| Compound | Case | Method | Remark | O 1s core-level binding energy (CLBE, from the surface's pre-adsorption vacuum level, aligned to one measured peak) [eV] | O 1s BE shift from the substrate signal [eV] |
|---|---|---|---|---|---|
| hydroxylated α-cristobalite SiO2(101) (single silanols, 4.9 OH/nm²) | O atom (in C4H12NOSi; bonded to H and Si; accepting an H bond from O, donating an H bond to O) of the adsorbed product of the step O-SiH2(NEt2)* + N2O → O-SiH(NEt2)(OH)* + N2 (earlier: SiH2(NEt2)2 binds at O-H and loses NEt2 as HNEt2), adsorbed at an areal density of 0.61/nm² | PBEsol ΔSCF on r2SCAN+rVV10 geometries | its lab check passed, but had no case like this; the product may have lower forms | 538.20 | 0.26 |